1. MgZrNi2 [#123]: GGA-PBEsol V/N 15 Å³ per atom
2. YCN2F [#63]: r²SCAN V/N 12 Å³ per atom
3. 1T-SnS2, +0.75% shear strain between [0001] and [11-20]: r2SCAN+D3(BJ) strain energy 0.037 meV/atom, shear stress component 0.070 GPa
4. LiC2O2 [#12], +1% biaxial strain in the (010) plane: HISS computed lowest direct bandgap 4.821 eV, strain energy 0.691 meV/atom, direction-averaged in-plane stress σ_ip (positive for tension) 0.990 GPa